Task: estimate the r²SCAN result for an O atom (bonded to 1 In, 2 Ga and 1 Zn; 3.37 Å from the defect) at interstitial H (charge +1; as a hydroxyl; nearest metals Ga at 2.5 Å, Zn at 2.5 Å, Zn at 2.9 Å, In at 3.1 Å and In at 3.4 Å) in low-density a-InGaZnO4 model with ρ = 5.24 g·cm⁻³ (remark: such values missed their lab check; a learned potential made the glass).
Answer: nuclear quadrupole coupling constant C_Q of ¹⁷O -0.30 MHz and electric field gradient asymmetry parameter 0.77